Computed values

cubic NbGe(001) surface (P2$_{1}$3), 15.3 Å film | r²SCAN+SOC | work function: 4.10 eV
orthorhombic TiSi(100) surface (Cmmm), 5.4 Å film | r²SCAN+rVV10 | work function: 3.99 eV
Co4PtNi2 (R3m), (11-20) surface, 3.8 Å film | PBEsol | work function: 4.74 eV
tetragonal MgLaSn(100) surface (P4/nmm), 18.4 Å film | r2SCAN | work function: 3.42 eV
tetragonal ThPt$_{2}$B$_{2}$C(100) surface (I4/mmm), 5.7 Å film | PBEsol | work function: 4.38 eV
tetragonal Co$_{2}$PtNi(100) surface (I4/mmm), 5.4 Å film | r2SCAN | work function: 4.83 eV
SrPtIn, (001) film, about 14 Å thick (on the ordered crystal's own axes), with Au for the outermost Pt | SG4 | work function: 3.45 eV
MoCo5 (P-62m), (10-10) surface, 15.1 Å film | vdW-DF2 | work function: 4.92 eV